- Si substituting for Al at the metastable form of the coincidence interface of Al-terminated θ-CuAl2(001) with N-terminated WC-type TaN(0001), substituting on the most compressed Al site, one solute atom per 1.08 nm², matched at 3:15 surface cells, rotated by 15°, TaN strained by 0.1% and -3.7%: DFT-r2SCAN (remark: not checked against measurements; an idealized interface, with no sites tried inside the TaN; the clean interface may be only metastable; a lower structure may exist) solute binding energy relative to a substitutional site in bulk CuAl2, negative if bound 1.04 eV
- Ru substituting for Cu at the Al-terminated θ-CuAl2(001)/bilayer graphene coincidence interface, one solute atom per 1.08 nm², matched at 3:20 surface cells, rotated by 15°, graphene strained by 3.5% and -0.4%: rev-vdW-DF2 (remark: not checked against measurements; an idealized interface, with no sites tried inside the graphene) minimum segregation energy over all sites, relative to a substitutional site in bulk CuAl2 (negative if bound) -0.19 eV
- Mo on the Cu site at the (112)[1-10] symmetric tilt grain boundary in θ-CuAl2, solute swapped for a Cu atom 0.2 Å from the plane of the boundary, one per 0.83 nm² of boundary area: DFT-r2SCAN (remark: not checked against measurements) solute binding energy relative to a substitutional site in bulk CuAl2, negative if bound -0.85 eV